DFT results

formula	system	functional	remark	energy of the crystal that it was cut from relative to the bulk monoclinic (P21/c) phase [meV per cation]
a free-standing (111) film of 2 cation layers cut from non-polar orthorhombic (Pbcn) ZrO2	indexed on a 5.0 × 5.6 × 5.2 Å cell, bare	PBEsol on r2SCAN+rVV10 geometries	not checked against measurements	159.5
freestanding (112)-oriented tetragonal HfO$_2$ (P42/nmc) thin film with a thickness of 8 cation layers	indices based on a 3.6 × 3.6 × 5.2 Å unit cell, Cl substituted for 1 O per 36 Å² on each face, 2 Cl per O removed	r2SCAN on r2SCAN+rVV10 geometries	not checked against measurements	147.5
free-standing (001) slab of monoclinic (P21/c) Hf$_{0.5}$Zr$_{0.5}$O$_2$ with 3 cation layers	alternating Hf and Zr planes, bare surfaces	LDA on r2SCAN+rVV10 geometries	not checked against measurements	0.3